First-principles data

RbClF(110) slab in I4/mmm, no. 139, film thickness 8.4 Å | r²SCAN | surface energy: 0.14 J/m2
V2WCr3(100) slab in Cmmm, no. 65, film thickness 8.3 Å | rMS-RPBEl (remark: doubtful: it includes the strain energy of another functional's geometry) | surface energy: 3.23 J/m2